DFT results

With r2SCAN, we obtain for Al2Ge2O7 in C2/c an average sound velocity vm of 4.47 km/s, a maximum speed of sound in any direction of 8.11 km/s, a min. single-crystal sound speed (all directions) of 3.58 km/s, a polycrystalline acoustic impedance of 29.4 MRayl and a κ_min (Cahill, 300 K) of 1.32 W/m-K.

With r2SCAN+rVV10, we obtain for Ga₄SbAs₃ in P-43m an average sound velocity vm of 3.12 km/s, a maximum speed of sound in any direction of 5.12 km/s, a min. single-crystal sound speed (all directions) of 2.37 km/s, a polycrystalline acoustic impedance of 26.2 MRayl and a κ_min (Cahill, 300 K) of 0.65 W/m-K.

Calculations on ScInN₂ in Pmc2₁ with r2SCAN yield an average sound velocity vm of 3.39 km/s, a maximum speed of sound in any direction of 6.66 km/s, a min. single-crystal sound speed (all directions) of 2.59 km/s, a polycrystalline acoustic impedance of 32.8 MRayl and a κ_min (Cahill, 300 K) of 0.97 W/m-K.

Calculations on Zn₂TiO₄ in P4₃22 with r2SCAN yield an average sound velocity vm of 3.90 km/s, a maximum speed of sound in any direction of 7.45 km/s, a min. single-crystal sound speed (all directions) of 2.81 km/s, a polycrystalline acoustic impedance of 37.8 MRayl and a κ_min (Cahill, 300 K) of 1.28 W/m-K.

Calculations on HfS2 in Pnma with r2SCAN yield an average sound velocity vm of 2.21 km/s, a maximum speed of sound in any direction of 5.59 km/s, a min. single-crystal sound speed (all directions) of 1.04 km/s, a polycrystalline acoustic impedance of 33.0 MRayl and a κ_min (Cahill, 300 K) of 0.65 W/m-K.

With r2SCAN, we obtain for BaNdAl₃O₇ in Cmm2 an average sound velocity vm of 3.84 km/s, a maximum speed of sound in any direction of 7.20 km/s, a min. single-crystal sound speed (all directions) of 2.72 km/s, a polycrystalline acoustic impedance of 30.0 MRayl and a κ_min (Cahill, 300 K) of 1.08 W/m-K.

Calculations on Ca3In2O6 in Pmc21 with r2SCAN yield an average sound velocity vm of 3.81 km/s, a maximum speed of sound in any direction of 7.43 km/s, a min. single-crystal sound speed (all directions) of 2.81 km/s, a polycrystalline acoustic impedance of 32.3 MRayl and a κ_min (Cahill, 300 K) of 1.11 W/m-K.

With r2SCAN, we obtain for InAlS₃ in P6₁ an average sound velocity vm of 2.63 km/s, a maximum speed of sound in any direction of 4.44 km/s, a min. single-crystal sound speed (all directions) of 2.09 km/s, a polycrystalline acoustic impedance of 13.8 MRayl and a κ_min (Cahill, 300 K) of 0.57 W/m-K.

With r2SCAN, we obtain for Ba3Lu4O9 in R3 an average sound velocity vm of 2.97 km/s, a maximum speed of sound in any direction of 5.38 km/s, a min. single-crystal sound speed (all directions) of 2.32 km/s, a polycrystalline acoustic impedance of 39.9 MRayl and a κ_min (Cahill, 300 K) of 0.82 W/m-K.

With r2SCAN, we obtain for Ruddlesden–Popper Sr₃Sn₂O₇ in Cmc2₁ an average sound velocity vm of 3.69 km/s, a maximum speed of sound in any direction of 6.31 km/s, a min. single-crystal sound speed (all directions) of 2.80 km/s, a polycrystalline acoustic impedance of 36.5 MRayl and a κ_min (Cahill, 300 K) of 1.04 W/m-K.

With r2SCAN, we obtain for zircon GdVO₄ an average sound velocity vm of 3.23 km/s, a maximum speed of sound in any direction of 7.56 km/s, a min. single-crystal sound speed (all directions) of 1.62 km/s, a polycrystalline acoustic impedance of 33.0 MRayl and a κ_min (Cahill, 300 K) of 1.00 W/m-K.

Calculations on Zn₂VN₃ in Cmc2₁ with r2SCAN yield an average sound velocity vm of 3.95 km/s, a maximum speed of sound in any direction of 7.26 km/s, a min. single-crystal sound speed (all directions) of 3.30 km/s, a polycrystalline acoustic impedance of 37.5 MRayl and a κ_min (Cahill, 300 K) of 1.24 W/m-K.

Calculations on K₂S₃ in Cmc2₁ with r2SCAN yield an average sound velocity vm of 2.48 km/s, a maximum speed of sound in any direction of 4.36 km/s, a min. single-crystal sound speed (all directions) of 1.87 km/s, a polycrystalline acoustic impedance of 8.4 MRayl and a κ_min (Cahill, 300 K) of 0.50 W/m-K.

With r2SCAN+rVV10, we obtain for ZnIn₂SnP₄ in I-4 an average sound velocity vm of 3.15 km/s, a maximum speed of sound in any direction of 5.50 km/s, a min. single-crystal sound speed (all directions) of 2.30 km/s, a polycrystalline acoustic impedance of 24.1 MRayl and a κ_min (Cahill, 300 K) of 0.67 W/m-K.

Calculations on Cu2ZnSnS4 in I-4 with r2SCAN yield an average sound velocity vm of 2.92 km/s, a maximum speed of sound in any direction of 5.46 km/s, a min. single-crystal sound speed (all directions) of 2.04 km/s, a polycrystalline acoustic impedance of 23.5 MRayl and a κ_min (Cahill, 300 K) of 0.72 W/m-K.

Calculations on Al2Si2O7 in P21/c with r2SCAN yield an average sound velocity vm of 5.78 km/s, a maximum speed of sound in any direction of 10.43 km/s, a min. single-crystal sound speed (all directions) of 4.58 km/s, a polycrystalline acoustic impedance of 29.4 MRayl and a κ_min (Cahill, 300 K) of 1.57 W/m-K.

With r2SCAN, we obtain for Cs₂CdSnTe₄ in I-42m an average sound velocity vm of 1.44 km/s, a maximum speed of sound in any direction of 3.02 km/s, a min. single-crystal sound speed (all directions) of 1.08 km/s, a polycrystalline acoustic impedance of 12.0 MRayl and a κ_min (Cahill, 300 K) of 0.23 W/m-K.

With r2SCAN, we obtain for SiTeS in P2₁/c an average sound velocity vm of 1.07 km/s, a maximum speed of sound in any direction of 3.43 km/s, a min. single-crystal sound speed (all directions) of 0.39 km/s, a polycrystalline acoustic impedance of 7.0 MRayl and a κ_min (Cahill, 300 K) of 0.25 W/m-K.

Calculations on ZnMnF₆ in R-3 with r2SCAN+U yield an average sound velocity vm of 3.01 km/s, a maximum speed of sound in any direction of 5.68 km/s, a min. single-crystal sound speed (all directions) of 2.20 km/s, a polycrystalline acoustic impedance of 18.4 MRayl and a κ_min (Cahill, 300 K) of 0.99 W/m-K.

Calculations on MgCN2 in R-3m with r2SCAN yield an average sound velocity vm of 3.37 km/s, a maximum speed of sound in any direction of 12.77 km/s, a min. single-crystal sound speed (all directions) of 1.48 km/s, a polycrystalline acoustic impedance of 19.0 MRayl and a κ_min (Cahill, 300 K) of 1.29 W/m-K.

Calculations on La₃BiO₆ in Cmcm with r2SCAN yield an average sound velocity vm of 2.52 km/s, a maximum speed of sound in any direction of 5.83 km/s, a min. single-crystal sound speed (all directions) of 1.68 km/s, a polycrystalline acoustic impedance of 28.9 MRayl and a κ_min (Cahill, 300 K) of 0.69 W/m-K.

Calculations on MgHgTe2 in I-42d with r2SCAN+rVV10 yield an average sound velocity vm of 1.66 km/s, a maximum speed of sound in any direction of 3.34 km/s, a min. single-crystal sound speed (all directions) of 1.12 km/s, a polycrystalline acoustic impedance of 18.4 MRayl and a κ_min (Cahill, 300 K) of 0.32 W/m-K.

Calculations on Al2BiAs in I-42d with r2SCAN+D3 yield an average sound velocity vm of 2.84 km/s, a maximum speed of sound in any direction of 4.80 km/s, a min. single-crystal sound speed (all directions) of 2.10 km/s, a polycrystalline acoustic impedance of 23.7 MRayl and a κ_min (Cahill, 300 K) of 0.57 W/m-K.

Calculations on chalcopyrite ZnGeP₂ with r2SCAN yield an average sound velocity vm of 4.00 km/s, a maximum speed of sound in any direction of 6.54 km/s, a min. single-crystal sound speed (all directions) of 3.01 km/s, a polycrystalline acoustic impedance of 25.6 MRayl and a κ_min (Cahill, 300 K) of 0.89 W/m-K.